Calculated properties

## gas-phase dissociative electron attachment e⁻ + InCl2(OPh) → InCl2 + OPh⁻
PBE0-D3(BJ)//ωB97X-D3(BJ) results
remark: not checked against measurements
minimum energy thermochemically required for the reaction at 0 K: -0.10 eV

## gas-phase dissociative electron attachment e⁻ + Ni(OMe)2 → Ni(OMe)⁻ + OCH3
CCSD(T)//ωB97X-D3(BJ) results
remark: not checked against measurements; a ground state's spin is unsure; an electronic state is unsure
minimum energy thermochemically required for the reaction at 0 K: 2.77 eV